When LaFeC (lanthanum iron carbide) (C2/m) is calculated with r2SCAN, the plasma frequency is 2.59 eV, the rms Fermi velocity is 2.85 ×10⁵ m/s, the resistivity times mean free path is 22.1 ×10⁻¹⁶ Ω m², the lowest plasma frequency is 1.44 eV, the highest plasma frequency is 3.58 eV and the resistivity times mean free path along best axis is 12.0 ×10⁻¹⁶ Ω m².
When Ti2FeCo intermetallic (Fm-3m) is calculated with r2SCAN, the plasma frequency is 4.51 eV, the rms Fermi velocity is 4.79 ×10⁵ m/s, the resistivity times mean free path is 11.9 ×10⁻¹⁶ Ω m² and the spin polarisation of current is 70 %.
We ran r2SCAN on Ca2Au3Zn6 intermetallic (P-62m) and found that its plasma frequency is 4.97 eV, its rms Fermi velocity is 7.35 ×10⁵ m/s, its resistivity times mean free path is 15.6 ×10⁻¹⁶ Ω m², its lowest plasma frequency is 4.30 eV, its highest plasma frequency is 6.10 eV and its resistivity times mean free path along best axis is 10.8 ×10⁻¹⁶ Ω m².
We ran r2SCAN on Y2Pt5Cu5 intermetallic (Pmmm) and found that its plasma frequency is 4.56 eV, its rms Fermi velocity is 6.45 ×10⁵ m/s, its resistivity times mean free path is 16.4 ×10⁻¹⁶ Ω m², its lowest plasma frequency is 4.11 eV, its highest plasma frequency is 5.08 eV and its resistivity times mean free path along best axis is 13.7 ×10⁻¹⁶ Ω m².
When Ba3SrYb2Re2O12 (Cm) is calculated with r2SCAN, the plasma frequency is 1.06 eV, the rms Fermi velocity is 1.14 ×10⁵ m/s, the resistivity times mean free path is 54.6 ×10⁻¹⁶ Ω m², the lowest plasma frequency is 1.02 eV, the highest plasma frequency is 1.09 eV and the resistivity times mean free path along best axis is 51.3 ×10⁻¹⁶ Ω m².
When La3Ru2Ge7 (Cmmm) is calculated with r2SCAN, the plasma frequency is 3.07 eV, the rms Fermi velocity is 4.31 ×10⁵ m/s, the resistivity times mean free path is 24.2 ×10⁻¹⁶ Ω m², the lowest plasma frequency is 2.10 eV, the highest plasma frequency is 3.57 eV and the resistivity times mean free path along best axis is 18.9 ×10⁻¹⁶ Ω m².
We ran r2SCAN on Pa4NpO10 (protactinium neptunium oxide) (R-3m) and found that its plasma frequency is 1.04 eV, its rms Fermi velocity is 1.32 ×10⁵ m/s, its resistivity times mean free path is 66.0 ×10⁻¹⁶ Ω m², its lowest plasma frequency is 0.28 eV, its highest plasma frequency is 1.26 eV and its resistivity times mean free path along best axis is 45.7 ×10⁻¹⁶ Ω m².
When YIr2Ga5 intermetallic (Immm) is calculated with r2SCAN, the plasma frequency is 4.50 eV, the rms Fermi velocity is 5.87 ×10⁵ m/s, the resistivity times mean free path is 15.9 ×10⁻¹⁶ Ω m², the lowest plasma frequency is 4.05 eV, the highest plasma frequency is 4.99 eV and the resistivity times mean free path along best axis is 13.1 ×10⁻¹⁶ Ω m².
When Sc2Ru3Si5 (scandium ruthenium silicide) (Ibam) is calculated with r2SCAN, the plasma frequency is 1.51 eV, the rms Fermi velocity is 3.33 ×10⁵ m/s, the resistivity times mean free path is 76.4 ×10⁻¹⁶ Ω m², the lowest plasma frequency is 0.85 eV, the highest plasma frequency is 1.98 eV and the resistivity times mean free path along best axis is 46.3 ×10⁻¹⁶ Ω m².
When CrMn6GaN2 (chromium manganese gallium nitride) (P4/mmm) is calculated with r2SCAN, the plasma frequency is 3.10 eV, the rms Fermi velocity is 3.88 ×10⁵ m/s, the resistivity times mean free path is 21.8 ×10⁻¹⁶ Ω m², the lowest plasma frequency is 2.54 eV, the highest plasma frequency is 3.35 eV and the resistivity times mean free path along best axis is 18.7 ×10⁻¹⁶ Ω m².
When Nb4GaSi (P4/mcc) is calculated with r2SCAN, the plasma frequency is 3.46 eV, the rms Fermi velocity is 3.42 ×10⁵ m/s, the resistivity times mean free path is 15.0 ×10⁻¹⁶ Ω m², the lowest plasma frequency is 2.95 eV, the highest plasma frequency is 4.29 eV and the resistivity times mean free path along best axis is 9.84 ×10⁻¹⁶ Ω m².
When Mg3IrPt2In3 intermetallic (P-62m) is calculated with r2SCAN, the plasma frequency is 4.47 eV, the rms Fermi velocity is 6.49 ×10⁵ m/s, the resistivity times mean free path is 17.4 ×10⁻¹⁶ Ω m², the lowest plasma frequency is 3.95 eV, the highest plasma frequency is 4.71 eV and the resistivity times mean free path along best axis is 17.0 ×10⁻¹⁶ Ω m².
We ran r2SCAN on CoRu4Ir4 intermetallic (I4/mmm) and found that its plasma frequency is 6.11 eV, its rms Fermi velocity is 4.80 ×10⁵ m/s, its resistivity times mean free path is 6.94 ×10⁻¹⁶ Ω m², its lowest plasma frequency is 5.92 eV, its highest plasma frequency is 6.47 eV and its resistivity times mean free path along best axis is 6.09 ×10⁻¹⁶ Ω m².
We ran r2SCAN on MgZrPtAu intermetallic (F-43m) and found that its plasma frequency is 5.91 eV, its rms Fermi velocity is 6.78 ×10⁵ m/s and its resistivity times mean free path is 9.81 ×10⁻¹⁶ Ω m².
When TaAu4 intermetallic (I4/mmm) is calculated with r2SCAN, the plasma frequency is 6.50 eV, the rms Fermi velocity is 8.45 ×10⁵ m/s, the resistivity times mean free path is 10.1 ×10⁻¹⁶ Ω m², the lowest plasma frequency is 5.50 eV, the highest plasma frequency is 6.94 eV and the resistivity times mean free path along best axis is 8.99 ×10⁻¹⁶ Ω m².
We ran r2SCAN on Nb6VW2 (C2/m) and found that its plasma frequency is 6.19 eV, its rms Fermi velocity is 4.68 ×10⁵ m/s, its resistivity times mean free path is 6.48 ×10⁻¹⁶ Ω m², its lowest plasma frequency is 5.40 eV, its highest plasma frequency is 7.39 eV and its resistivity times mean free path along best axis is 4.55 ×10⁻¹⁶ Ω m².
We ran r2SCAN on B2 GdAl and found that its plasma frequency is 3.15 eV, its rms Fermi velocity is 6.68 ×10⁵ m/s and its resistivity times mean free path is 34.9 ×10⁻¹⁶ Ω m².
When SrAg7Al5 (Imm2) is calculated with r2SCAN, the plasma frequency is 4.22 eV, the rms Fermi velocity is 6.58 ×10⁵ m/s, the resistivity times mean free path is 19.6 ×10⁻¹⁶ Ω m², the lowest plasma frequency is 3.58 eV, the highest plasma frequency is 4.58 eV and the resistivity times mean free path along best axis is 16.9 ×10⁻¹⁶ Ω m².
We ran r2SCAN on CaMg8 intermetallic (I4/mmm) and found that its plasma frequency is 5.64 eV, its rms Fermi velocity is 8.11 ×10⁵ m/s, its resistivity times mean free path is 13.2 ×10⁻¹⁶ Ω m², its lowest plasma frequency is 5.39 eV, its highest plasma frequency is 6.12 eV and its resistivity times mean free path along best axis is 11.5 ×10⁻¹⁶ Ω m².
We ran r²SCAN+rVV10 on La3SnO (lanthanum tin oxide) (C2/m) and found that its plasma frequency is 1.73 eV, its rms Fermi velocity is 2.42 ×10⁵ m/s, its resistivity times mean free path is 44.7 ×10⁻¹⁶ Ω m², its lowest plasma frequency is 1.21 eV, its highest plasma frequency is 2.02 eV and its resistivity times mean free path along best axis is 34.4 ×10⁻¹⁶ Ω m².
We ran r2SCAN on BaRh4As12 (barium rhodium arsenide) (Im-3) and found that its plasma frequency is 2.28 eV, its rms Fermi velocity is 2.88 ×10⁵ m/s and its resistivity times mean free path is 30.1 ×10⁻¹⁶ Ω m².
We ran r²SCAN+rVV10 on CuAsBr (R-3m) and found that its plasma frequency is 0.43 eV, its rms Fermi velocity is 2.28 ×10⁵ m/s, its resistivity times mean free path is 700 ×10⁻¹⁶ Ω m², its lowest plasma frequency is 0.38 eV, its highest plasma frequency is 0.46 eV and its resistivity times mean free path along best axis is 674 ×10⁻¹⁶ Ω m².
We ran r2SCAN on Ba8PdAs2 (barium palladium arsenide) (C2/m) and found that its plasma frequency is 1.32 eV, its rms Fermi velocity is 2.15 ×10⁵ m/s, its resistivity times mean free path is 65.1 ×10⁻¹⁶ Ω m², its lowest plasma frequency is 0.94 eV, its highest plasma frequency is 1.57 eV and its resistivity times mean free path along best axis is 49.1 ×10⁻¹⁶ Ω m².
When MnCu6Au5 intermetallic (Immm) is calculated with r2SCAN, the plasma frequency is 6.55 eV, the rms Fermi velocity is 8.47 ×10⁵ m/s, the resistivity times mean free path is 10.6 ×10⁻¹⁶ Ω m², the lowest plasma frequency is 6.43 eV, the highest plasma frequency is 6.74 eV and the resistivity times mean free path along best axis is 10.4 ×10⁻¹⁶ Ω m².